Computed values

formula  symmetry  system  method  DOS near EF (about ±0.2 eV) [states/eV per atom]
Ca2MgNi4Al3  P-4m2  on the lattice of Ca2MgPt4Al3  LDA  0.633